Computed values

Calculations on the reaction Hf-O + CH3OH → Hf-OCH3 + H-O of one molecule with one Hf-O bond in amorphous HfO2 (at one 2.12 Å bond picked as typical, with the attacked Hf bonded to 6 O, and the leaving O to 4 Hf at angles of 89°, 102° and 137° to the bond, in the product) with r2SCAN+rVV10 (remark: a learned potential made the glass; other bonds change too; the molecule falls apart with no barrier) yield a distance between the attacked Hf and the leaving O of 3.54 Å, a distance between the attacked Hf and the O of the molecule of 2.05 Å, a distance between the attacking molecule's oxygen and the transferring hydrogen of 1.88 Å and a distance between the leaving-group oxygen and the transferring hydrogen of 0.97 Å. Calculations on the reaction Hf-O + H2 → Hf-H + H-O of one molecule with one Hf-O bond in HfSiO$_{4}$ (amorphous) (molecular precursor state for attack at Hf bonded to 5 O, leaving O bonded to 3 Hf at 97° and 108° to the target bond, a single 2.1 Å bond selected for low TS energy) with r2SCAN+rVV10 (remark: a learned potential made the glass) yield a distance between the attacked Hf and the leaving O of 2.13 Å, a Hf···H separation of the attacked centre and the guest molecule's attacking atom of 2.46 Å, an internuclear distance r between the attacking and transferred H atoms of the molecule of 0.75 Å and a distance between the leaving-group oxygen and the transferring hydrogen of 2.27 Å. Calculations on the reaction Hf-O + HF → Hf-F + H-O of one molecule with one Hf-O bond in Hf$_{2}$Si$_{2}$O$_{5}$N$_{2}$ (amorphous) (at one 2.04 Å bond picked for a low transition state, with the attacked Hf bonded to 2 N and 3 O, and the leaving O to 3 Hf at angles of 100° and 143° to the bond, in the product) with r2SCAN+rVV10 (remark: a learned potential made the glass; the attacked bond doesn't fully break) yield a distance between the attacked Hf and the leaving O of 2.25 Å, a distance between the attacked Hf and the F of the molecule of 1.99 Å, a distance between the attacking molecule's fluorine and the transferring hydrogen of 2.01 Å and a distance between the leaving-group oxygen and the transferring hydrogen of 0.98 Å.